crystal  symmetry  case  theory  remark  result
barium aluminum tantalate  Fm-3m, no. 225  started as R-3  DFT-PBEsol  -  bulk modulus 176 GPa
Fe-Mn-Pt-Ni compound Fe₃MnPtNi  P4mm, no. 99  -0.75% biaxial strain in the (001) plane  DFT-PBEsol  doubtful  net moment 1.00 μB per atom
Mn₃SnC (manganese tin carbide)  Pm-3m, no. 221  -  optB86b-vdW  -  energy of formation -0.09 eV per atom
Bi₃SbTe₆  -  two-dimensional crystal  DFT-HSE06  -  calculated band gap 1.29 eV